Calculated properties

| Formula | Space group | System | Theory | Remark | Result |
|---|---|---|---|---|---|
| Si₃Ge (space group P-4m2) with 12.5% of the Ge atoms replaced by Tl (1.5×10²¹ cm⁻³) | - | ordered alloy, periodic array of neutral dopants, at the undoped r2SCAN lattice, no spin-orbit coupling | LAK on r2SCAN geometries | not checked against measurements; the band is ill-defined at some k-points; the mass is rough, as the band is strongly mixed | band velocity relative to the undoped band's (corrected for the array's band folding, at the Fermi surface) 0.97 |
| an adlayer of CH3O on Al-terminated Ni2Al3(10-11) | - | 1.21 nm² cell | optB88-vdW//rev-vdW-DF2 | not checked against measurements; the surface itself rearranges; at best metastable in rev-vdW-DF2; may be far too high, as forms that rebuild the surface were set aside | mean formation energy per adsorbate (13.2 per nm², against CH4(g), H2O(g) and H2(g)) 0.34 eV |
| Rh(EtCp)(chd) adsorbed on Rh(211) precovered with 7.9 NH per nm² | - | 1.78 nm² cell, chd: 1,3-cyclohexadiene | optB88-vdW//rev-vdW-DF2 | the same calculation in rev-vdW-DF2 missed its lab check on clean surfaces; an adsorbate's ring lies on the surface, and has nearly left its metal; it binds differently on the clean surface | change in adsorption energy from the clean surface (positive if weaker) 2.37 eV |
| Ga1 In1 O4 Zn1 | R3m, rhombohedral | H interstitial defect, ordered model, charge +1 | HSE06 (partly with r2SCAN force constants) + T-matrix | not checked against measurements; the defect's scattering is probably a little low; a charged defect's resonance can depend on the cell's size; the real, disordered material conducts heat much less well; rough, as an atom is too loosely held to be harmonic | lowest resonant phonon-scattering frequency (sharp or broad, from the scattering phase shifts) 2.5 THz |
| bare ZrN(100) following fluorine adsorption, 28.6 × 10¹⁴ cm⁻² F added | - | reaction F(g) → F(surface), 0.84 nm² cell | r2SCAN+rVV10 | not checked against measurements; a rebuilt layer, which a real surface needn't reach; its electronic state is in doubt; the slab may be too thin | mean reaction energy (from zero up to this coverage) -5.19 eV |
| In-doped polar orthorhombic HfO₂ (Pca2₁) with In on 6.25% of cation sites and charge-compensating vacancies on 1.56% of O sites | - | (001) film at 0% biaxial strain, one quasi-random Hf30In2O63 cell, uniform polarization reversal with the polar and spacer layers swapping roles | DFT-PBEsol | the same calculation in r2SCAN+rVV10 missed its lab check; real films switch at far lower fields | intrinsic coercive field from the path's steepest slope (forward) 15.4 MV/cm; intrinsic coercive field from the path's steepest slope (backward) 14.0 MV/cm |
| O4 Si1 Zr1 | I4₁/amd, tetragonal | P-on-Si substitution next to an Al-on-Si substitution, in its lowest form at each charge | DFT-HSE06 | not checked against measurements | relaxation volume (charge 0) 2.9 Å³; slope of the formation energy with tensile biaxial strain in the (001) plane (charge 0) -29 meV/%; slope of the formation energy with tensile strain under uniaxial stress along [100] (charge 0) -14 meV/% |
| silanol-terminated SiO₂ (α-cristobalite, (101) face) with 4.9 single ≡Si–OH sites per nm² | - | C atom (in a molecule with no bond to the surface; bonded to 3 H and C; one of 3 alike) of intact adsorbed PEt3, coverage 0.61 per nm² | r2SCAN+rVV10 | - | bond length C-H 1.09 Å; bond length C-C 1.52 Å; height above the adsorbate-free surface's top heavy atom 2.3 Å |